DFT results

MoCsH2Br8 (space group P-1, #2) / r²SCAN+U+rVV10 / electron mass (at 11° from [1−10]): 0.96 m_e / electron mass (at 12° from [110]): 1.2 m_e / electron mass (normal to the ab plane): 6.7 m_e
Cu3Ni2La2 (space group C2/m, #12) / r²SCAN / reflectance (450 nm): 53 % / reflectance (550 nm): 54 % / reflectance (633 nm): 55 % / reflectance (650 nm): 56 %
Pt2Rh3Ni3 (space group Pmmm, #47) / r²SCAN / energy of formation: -0.04 eV/atom
TlCoBr4 (space group P-1) / r²SCAN+U+rVV10 / states at the Fermi level per eV per atom of its element (Tl 6s): 0.17 / states at the Fermi level per eV per atom of its element (Tl 6p): 0.018 / states at the Fermi level per eV per atom of its element (Co 3d): 0.048 / states at the Fermi level per eV per atom of its element (Br 4p): 0.076
Cd6PdO8 (space group Fm-3m) / r²SCAN / mean Bader charge (Cd): 1.27 e / mean Bader charge (Pd): 1.44 e / mean Bader charge (O): -1.14 e
MnSiO3 clinopyroxene / HSE06 / calculated least direct gap: 4.31 eV
PbV(PO4)2 (space group C2/m) / r²SCAN+U / field gradient Vzz (Pb): -16.6 ×10²¹ V/m² / field gradient's asymmetry (Pb): 0.36 / field gradient Vzz (V): 5.59 ×10²¹ V/m² / field gradient's asymmetry (V): 0.98 / quadrupole coupling size (V): 7.02 MHz / highest NQR line (V): 1.35 MHz
Ce2CaK3O6 (space group C2/m, #12) / r²SCAN+U / electrons per atom (filled shells, K 3p): 5.9 / band centre from the Fermi level (filled shells, K 3p): -14.74 eV / electrons per atom (filled shells, Ce 5d): 1.4 / band centre from the Fermi level (filled shells, Ce 5d): -4.13 eV / electrons per atom (filled shells, Ce 4f): 1.0 / band centre from the Fermi level (filled shells, Ce 4f): -1.50 eV
BaF3 (space group Pmmn, #59) / r²SCAN shifted to the HSE06 gap / refractive index at long wavelengths: 1.62 / electronic permittivity: 2.63 / refractive index at 589 nm: 1.66 / birefringence at long wavelengths: 0.378 / birefringence at 589 nm: 0.450 / Abbe number: 20
FeRbS2 (space group C2/c, #15) / r²SCAN+rVV10 / energy of formation: -1.05 eV/atom
BaLaPuO6 (space group P-31c) / r²SCAN / energy above hull: 77 meV/atom / cohesive energy: 5.90 eV/atom / density: 6.21 g/cm³ / formation energy with spin-orbit coupling: -3.059 eV/atom
KCs2F3 (space group Immm, #71) / r²SCAN / volume: 24.4 Å³/atom
InSnMoO6 (space group P42nm) / r²SCAN+U / mean electron mass: 2.40 m_e
ScFeSr2AsO3 (space group P4/nmm, #129) / r²SCAN / shear modulus: 54.0 GPa / Young's modulus: 135 GPa / Poisson ratio: 0.25 / density: 5.06 g/cm³ / hydrostatic bulk modulus: 88.7 GPa / universal anisotropy index: 0.23
SnIn2PdBa (space group I4mm, #107) / r²SCAN / mean Bader charge (Ba): 1.26 e / mean Bader charge (Pd): -0.93 e / mean Bader charge (In): 0.13 e / mean Bader charge (Sn): -0.58 e
ZrRh2In2 (space group P-3m1) / r²SCAN / interband ε2 (0.5 eV): 42 / interband ε2 (0.75 eV): 29 / interband ε2 (1 eV): 19 / interband ε2 (1.25 eV): 18 / interband ε2 (1.5 eV): 16 / interband ε2 (2 eV): 15